Simulation summary

BaSrIrMg (R3m), -2.4% (0001) biaxial strain
functional: PBEsol
remark: doubtful
Fermi-surface average of vF: 3.058 10⁵ m/s

MnFe4PdCo2 (Pmmm)
functional: PBEsol
volumetric mass density: 8.962 g cm⁻³
mean nearest-neighbour distance: 2.435 angstrom
length of lattice vector a: 2.822 angstrom
lattice parameter b: 5.729 angstrom
unit cell dimension c: 5.759 angstrom
average nearest-neighbor distance at the 12-coordinate Co site: 2.571 angstrom

ZrSe (P63/mmc)
functional: PET-OMat-S (machine-learned potential)
compression modulus: 122 GPa

strontium titanate (I4/m), +1% (001) biaxial strain
functional: PBEsol
mh* (harmonic average over directions): 2.274 m₀
ΔE vs. the undeformed cell: 0.770 meV atom⁻¹
mean in-plane stress (negative in compression): 0.988 GPa